With MACE-MPA-0 (machine-learned potential), we obtain for V4SO7 [Imm2] (middle pair) an E(pair) − E(isolated defects) of -0.839 eV.

With HSEsol, we obtain for the (11-20) facet of Ti4CP2N [P-3m1] (t_film = 7.8 Å) a density of states N(E) averaged over approximately EF ± 0.2 eV of 0.299 states/eV per atom.

Calculations on the La-Rh-Zn-Ga compound La2Rh4ZnGa3 [P-4m2] with PBEsol yield a density of states N(E) averaged over approximately EF ± 0.4 eV of 0.494 states/eV per atom.

Calculations on a neutral He interstitial defect in Yb-In compound YbIn [Pm-3m] (32-atom supercell, referenced to the pure elements) with SG4 (remark: doubtful: it includes the strain energy of another functional's geometry) yield a formation enthalpy of 1.41 eV.

With r2SCAN+rVV10, we obtain for the (110) facet of Sc-Fe-Al compound ScFeAl2 [P4/mmm] (t_film = 8.3 Å) a work function of 3.80 eV.

With OFR2, we obtain for Pt at the Au position in Nb-Au compound NbAu2 [Cmcm] (site fraction 1/24) (remark: doubtful: it includes the strain energy of another functional's geometry) a ΔE_sub of -1.06 eV.

Calculations on a neutral N vacancy defect (site 2 of 4) in Ga6N4PAs [P3m1] (36-atom supercell, referenced to the pure elements) with r2SCAN yield a formation enthalpy of 3.71 eV.

With HISS, we obtain for the (11-20) facet of CaZnPH [P63mc] (t_film = 9.9 Å) an ionisation energy of 4.79 eV.

Calculations on the Co-Ag-Al compound Co2AgAl [P3m1] with v2-sregTM yield a calculated bandgap energy of 0.00 eV.

With HSE06, we obtain for the (100) facet of Zr4N5 (zirconium nitride) [I4/m] (t_film = 14.4 Å) (remark: doubtful: it includes the strain energy of another functional's geometry) a surface formation energy of 1.39 J m⁻².

Calculations on a neutral native As interstitial in Sc4As3S [Cmmm] (calculated in a cell of 32 atoms) with OFR2 yield a density of states N(E) averaged over approximately EF ± 0.4 eV of 0.251 states/eV per atom.

Calculations on the (100) facet of VHfTaC3 (vanadium hafnium tantalum carbide) [I4mm] (t_film = 9.4 Å) with r2SCAN yield a work function of 3.79 eV.

Calculations on Au at the Cu position in Hf-Rh-Cu compound Hf4RhCu [P4/mmm] (site fraction 1/4) with HSE12 yield a density of states N(E) averaged over approximately EF ± 0.4 eV of 0.423 states/eV per atom.

Calculations on Mg4NiPtS8 (magnesium nickel platinum sulfide) [C2/m] with MACE-MPA-0 (machine-learned potential) yield an E_f of -0.78 eV/atom.

With r2SCAN+D3(BJ), we obtain for Ag at the Ca position in Ca2Cu3O5 (calcium copper oxide) [Cmmm] (site fraction 1/8) a density of states N(E) averaged over approximately EF ± 0.4 eV of 0.263 states/eV per atom.

Calculations on a neutral Al vacancy (next to 4 Sb) in Al5Sb3Te3 [Pmm2] (44-atom cell, from the pure elements) with PBEsol+D3(BJ) (remark: doubtful: it includes the strain energy of another functional's geometry) yield a formation enthalpy of 2.49 eV.

Calculations on a neutral Cd-on-Sn antisite defect (site 1 of 2) in CdSnO2 (cadmium tin oxide) [Pmm2] (calculated in a cell of 24 atoms) with revPBE0 yield a calculated widest gap in the density of states around EF of 1.472 eV.

Calculations on C substituting for N in CaRhN [P4/mmm] (1 in 8) with HSE06 yield a ΔE_sub of 1.53 eV.

Calculations on the Ti-V-Mo-Pd compound TiVMo2Pd2 [Imma] with r2SCAN-L yield a density of states N(E) averaged over approximately EF ± 0.4 eV of 0.710 states/eV per atom and a ΔE_mix vs. P4/nmm VMoPd and P4/nmm TiMoPd of -9.062 meV/atom.

With PBEsol, we obtain for the (010) facet of ScTiGe4 (scandium titanium germanide) [Amm2] (t_film = 9.3 Å) (remark: doubtful: the cell's symmetry or starting geometry may have kept it from a lower structure) a surface formation energy of 1.67 J m⁻².

Calculations on Sn3Ge5C2 [Imm2] with optPBE-vdW yield a density of states N(E) averaged over approximately EF ± 0.4 eV of 0.201 states/eV per atom.

With r2SCAN, we obtain for a neutral Ta-on-Mo antisite (next to 5 Ge and 4 Si) in TaMo3Si2Ge6 [Pm] (24-atom cell) an avg. 1NN radial relaxation around the defect (+ outward, − inward) of 0.023 angstrom and a max. displacement of host atoms of 0.037 angstrom.

With HSE06, we obtain for the (100) surface of La2GeS5 [Pbam] (7.7 Å film) (remark: doubtful: it includes the strain energy of another functional's geometry) a surface formation energy of 0.36 J m⁻².

Calculations on Cu at the Ag position in Y-Pd-Ag compound Y2Pd5Ag [I4/mmm] (site fraction 1/4) with rev-vdW-DF2 (remark: doubtful: it includes the strain energy of another functional's geometry) yield a ΔE_sub of 0.02 eV.